Within rev-vdW-DF2, C₄H₅BrClN₃ (P1̄) is found to have a calculated minimum direct energy gap of 2.261 eV. Within PBEsol+SOC, CaWO4 (R-3m) is found to have a calculated minimum direct energy gap of 2.159 eV.